{"formula": "sinoite (disilicon dinitride oxide)", "case": "nearest-neighbor C_N–N_O pair, charge -1, spin 1/2, about C1 symmetry, nucleus: N with 2 Si at 1.62 Å, part of the defect, 2.76 Å from the atom with the most spin", "xc": "HSE06 hybrid DFT", "principal ¹⁴N hyperfine value (smallest in size) [MHz]": 24.1, "principal ¹⁴N hyperfine value (middle in size) [MHz]": 24.2, "principal ¹⁴N hyperfine value (largest in size) [MHz]": 37.1, "core-polarization part of the isotropic ¹⁴N hyperfine coupling [MHz]": -3.91}
{"formula": "wurtzite gallium nitride", "sg": "P6₃mc, #186", "case": "nearest-neighbor Li_Ga–Sn_Ga pair, charge 0, spin 1/2, about C1 symmetry, nucleus: N with 4 Ga at 1.95 Å, 2.99 Å from the atom with the most spin", "xc": "HSE06 hybrid DFT", "principal ¹⁴N hyperfine value (smallest in size) [MHz]": 1.49, "principal ¹⁴N hyperfine value (middle in size) [MHz]": 1.50, "principal ¹⁴N hyperfine value (largest in size) [MHz]": 9.41, "core-polarization part of the isotropic ¹⁴N hyperfine coupling [MHz]": -2.56}
{"formula": "wurtzite aluminum nitride", "sg": "P6₃mc, #186", "case": "nearest-neighbor Si_Al–V_N pair, charge -3, spin 1/2, about Cs symmetry, nucleus: N with 4 Al at 1.80 to 2.17 Å, 2.97 Å from the atom with the most spin", "xc": "HSE06 hybrid DFT", "principal ¹⁴N hyperfine value (smallest in size) [MHz]": 5.53, "principal ¹⁴N hyperfine value (middle in size) [MHz]": 5.56, "principal ¹⁴N hyperfine value (largest in size) [MHz]": 9.80, "core-polarization part of the isotropic ¹⁴N hyperfine coupling [MHz]": -1.23}
{"formula": "h-boron nitride", "sg": "P6₃/mmc, #194", "case": "nearest-neighbor Al_B–N_B pair, at the measured lattice, charge -1, spin 1/2, about C1 symmetry, nucleus: N with 2 B at 1.41 to 1.42 Å and 1 Al at 1.80 Å, 3.6 Å from the atom with the most spin", "xc": "HSE06 hybrid DFT", "remark": "this charge is never the stable one; a lower, rearranged state exists", "principal ¹⁴N hyperfine value (smallest in size) [MHz]": 3.19, "principal ¹⁴N hyperfine value (middle in size) [MHz]": 3.24, "principal ¹⁴N hyperfine value (largest in size) [MHz]": 4.79, "core-polarization part of the isotropic ¹⁴N hyperfine coupling [MHz]": -0.30}